Calculated properties

TiTa2Ru4Al [R-3m], (11-20) surface, 4.3 Å film
functional: PBEsol
mean density of states in a window of roughly ±0.2 eV centred on EF: 0.615 states/eV per atom

aluminum niobate (AlNbO4) [C2/c, #15], (010) facet, 10.1 Å thick layer
functional: r2SCAN+rVV10
electron affinity (EA): 4.0 eV

NbSb13Te21 [R3, #146]
functional: PBEsol+DMFT
max. long-lived d moment (PM state): 1.868 μB
largest unscreened (instantaneous) d-shell local moment: 2.386 μB

Ti3TaRu2 [P4/mmm, #123], Zr-on-Ta substitution, 1-in-4 replacement
functional: r2SCAN
substitutional energy: 0.2 eV

Y3Ir2In4 [P-6, #174], Au-on-Ir substitution (next to 3 In and 6 Y), 25% Au doping
functional: HSE06
mean density of states in a window of roughly ±0.4 eV centred on EF: 0.394 states/eV per atom

ordered ScSe0.25S0.75 [Cmmm, #65]
functional: PBEsol
mean density of states in a window of roughly ±0.4 eV centred on EF: 0.481 states/eV per atom

Fe12Co3Ni [Pm-3m, #221]
functional: LDA
net magnetization: 2.1 μB/atom

MnAu5Cu [P4/mmm], neutral Cu vacancy, 28-atom cell, from the pure elements
functional: HSE06
remark: doubtful: it includes the strain energy of another functional's geometry
defect formation enthalpy ΔHf: 0.4 eV